Simulation summary

## Ba2CoNiSb2 in P-6m2
rev-vdW-DF2 results
remark: doubtful: it includes the strain energy of another functional's geometry
E_f: -0.51 eV/atom

## Lu6Ga2N in Fm-3m, cubic
r2SCAN meta-GGA results
E_f: -0.69 eV/atom

## RuW3Ni2Cu2Al8 in Fmmm
BEEF-vdW results
E_f: -0.22 eV/atom

## Pb2STe in R-3m, rhombohedral, ordered R-3m structure with 38% unlike-atom pairs
GGA-PBEsol results
E_f: -0.44 eV/atom

## Ni6Al5Si in Cmmm, orthorhombic
HSE06 hybrid DFT results
E_f: -0.69 eV/atom

## Co4Pt5In in P4/mmm, tetragonal
r2SCAN meta-GGA results
E_f: -0.15 eV/atom

## CaAsS3 in R-3, rhombohedral
r2SCAN+D3(BJ) results
E_f: -1.05 eV/atom

## PdGe in F-43m, cubic
mBEEF results
E_f: -0.10 eV/atom

## Sc2TiIn in P4/mmm, tetragonal
MS0 results
E_f: -0.23 eV/atom

## TlNiScF6 in P312, trigonal
r2SCAN meta-GGA results
E_f: -3.06 eV/atom

## SrCaS2O8 in R-3, rhombohedral
SevenNet-l3i5 (machine-learned potential) results
E_f: -2.18 eV/atom

## Rh2Pt4In7Sn in Pm, monoclinic
HSE06 hybrid DFT results
E_f: -0.49 eV/atom